Computed values

formula  case  theory  remark  lower limit of log10 of the uptake rate on oxidised Cu over that on SiO2 at 150 °C  lower limit of log10 of the uptake rate on oxidised Cu over that on SiO2 at 250 °C  lower limit of log10 of the uptake rate on oxidised Cu over that on SiO2 at 350 °C  upper bound on log10(rox-Cu/r_SiO2) at 250 °C  upper bound on log10(rox-Cu/r_SiO2) at 350 °C
Cu with native oxide, represented by Cu2O(100) bearing 5.6 bridging OH/nm², compared to a-SiO2 bearing 4.1 OH/nm²  initial uptake of (1,3-cyclohexadiene)(p-cymene)ruthenium with no inhibitor, precursor pressure of 10 Pa  transition-state theory on HSE06-D3(BJ)//r2SCAN+rVV10 (no better than guessing on published processes)  r2SCAN+rVV10 missed its lab check on sticking probabilities; first steps on ideal surfaces, not a film's selectivity; one patch of a glass that a learned potential made; the limits are for a further step that takes 1 s or no time; the slab has a lower form; this approach missed its lab check on selectivity; uptake on SiO2 may be too low; uptake on oxidised Cu is rough  -7.6  -6.0  -4.8  2.4  4.3